1. (11-20)-oriented HgCaI₂ surface (R-3m, no. 166), 19.7 Å thin film: N12 VBM depth below vacuum 5.50 eV
2. Rb2NiBr4Cl2 (I4/mmm), (101) surface, 5.8 Å film: PBEsol surface energy γ 0.09 J/m2
3. ordered CaSn₀.₇₅Ge₀.₂₅N₂ (R-3m, no. 166), neutral calcium vacancy (V_Ca) (site 2 of 2), supercell size: 32 atoms: DD-RSH-CAM (remark: doubtful: the run may have ended in a false, metastable or unconverged electronic or spin state) theoretical largest eigenvalue gap in the neighborhood of the Fermi level 1.477 eV, theoretical occupied-unoccupied gap 0.000 eV
4. GaNi₄Ta (C2/m, no. 12): r²SCAN shortest interatomic distance 2.532 angstrom
5. InAlSe2 (P-1): PET-OMat-S (machine-learned potential) bulk modulus K 11 GPa
6. Zr2CuAs4 (P-4m2), neutral Kr interstitial, 28-atom cell: r2SCAN+rVV10+SOC density of states N(E) averaged over approximately EF ± 0.4 eV 0.265 states/eV per atom
7. (11-20)-oriented Al₃Rh surface (P6₃/mmc, no. 194), 6.4 Å thin film: HSE06 density of states N(E) averaged over approximately EF ± 0.2 eV 0.288 states/eV per atom
8. ZrP (R3m, no. 160), neutral native zirconium interstitial (Zrᵢ), P-rich environment, 28 atoms per supercell: PBEsol formation energy E_f 6.67 eV
9. PtBa₂ (R-3m, no. 166): PBEsol lowest optical-branch frequency at the BZ center (negative for an imaginary mode) 67.05 cm⁻¹
10. Zn₂AuCa, (010) film, about 10 Å thick, orientation given in the ordered crystal's axes, with magnesium in place of the outermost calcium: BEEF-vdW vacuum work function 3.92 eV
11. ordered Si₁.₅Ge₀.₅C (P2, no. 3): r2SCAN+D3(BJ) (remark: doubtful: the average over energy may be far from the value at the Fermi level itself, and can even change the other way) density of states N(E) averaged over approximately EF ± 0.4 eV 0.069 states/eV per atom
12. NiCoMn₂ (I-4m2, no. 119): PBEsol (remark: doubtful) a 3.481 angstrom, unit cell dimension c 7.071 angstrom
13. stannite Cu2HgGeS4 (I-42m), Br substituting for S, 1 in 16: r2SCAN+D3(BJ)-ATM ΔE_sub 1.05 eV
14. (110)-oriented FeCa₄O₅ surface (I4/m, no. 87), 10.4 Å thin film: HSE06 (remark: doubtful) EA 0.88 eV
15. La2Cu3GaGe4 (P-4m2), neutral Ga-on-Ge antisite (site 3 of 3), 30-atom cell, from the pure elements: r²SCAN formation energy E_f 0.00 eV
16. Fr2ScInCl6 (Fm-3m), neutral Sc interstitial, 30-atom cell, from the pure elements: PBEsol formation energy E_f 2.73 eV
17. Cu₄MgCaSi₂Se₆Te₂ (Cm, no. 8): r²SCAN atomic volume 23.8 Å^3/atom
18. CuPdSr₂As₄ (Amm2, no. 38): PBEsol ΔHf -0.73 eV atom⁻¹
19. A15 PdV₃: HSE06 density of states N(E) averaged over approximately EF ± 0.4 eV 0.890 states/eV per atom
20. Ag4Au4Al (Cm): EAM (force field) VRH shear modulus G 32.08 GPa, Hill Young's modulus EH 88.96 GPa, Γ-point frequency of the computational cell's topmost phonon branch 226.9 cm⁻¹, ΔH_mix relative to Ag₈Al (I4/mmm) and Au₈Al (I4/mmm) -4.774 meV per atom, ν_VRH 0.387, aggregate compressional wave velocity VP 3.559 km s⁻¹
21. PtV₇ (I4/mmm, no. 139): HSE06 density of states N(E) averaged over approximately EF ± 0.2 eV 0.512 states/eV per atom
22. BiScCa₂O₆ (P2₁/c, no. 14): SevenNet-l3i5+D3(BJ) (machine-learned potential) lowest optical-branch frequency at the BZ center (negative for an imaginary mode) 79.54 cm⁻¹
23. CaPt2AlSi (P4/nmm), neutral C interstitial, 30-atom cell, from the pure elements: SOGGA (remark: doubtful: it includes the strain energy of another functional's geometry) formation energy E_f 1.94 eV
24. Sr3LaPd4As4 (C2/m): PBEsol ΔHf -1.05 eV atom⁻¹
25. Cd3Zn3Se5Te (Cm), neutral Se vacancy (site 5 of 5), 36-atom cell, from the pure elements: HSE06 (remark: doubtful: it includes the strain energy of another functional's geometry) formation energy E_f 2.73 eV
26. (110)-oriented AlNiRuMg surface (F-43m, no. 216), 8.4 Å thin film: optB88-vdW vacuum work function 4.18 eV
27. Fe₂NpSi₂ (I4/mmm, no. 139): LDA magnetization M 0.54 Bohr magnetons per atom
28. TiLu₂SiO₇ (Cm, no. 8), nitrogen dopant on an oxygen site (N_O) (site 3 of 5), 1 out of 21: PBEsol total spin moment ms of the cell 1 Bohr magnetons, largest atomic spin magnetic moment 0.498 Bohr magnetons
29. PdRb₂BrCl₂I (Amm2, no. 38): HSE06 average distance from Br to the nearest atom 2.485 angstrom
30. B2 AlNi, zinc dopant on an aluminum site (Zn_Al), 12.5% Zn substitution: r²SCAN a 2.860 angstrom, mean dopant-site bond length (CN = 8) 2.495 angstrom, ΔV_atom/V_atom -0.104 %
31. ZnK₂O₂ (Ibam, no. 72), neutral lithium interstitial (Liᵢ), supercell size: 30 atoms: PBEsol theoretical largest eigenvalue gap in the neighborhood of the Fermi level 1.922 eV, theoretical occupied-unoccupied gap 0.000 eV
32. (100)-oriented tetragonal Al₃PdCe surface, 4.3 Å thin film: MS-PBEl vacuum work function 4.07 eV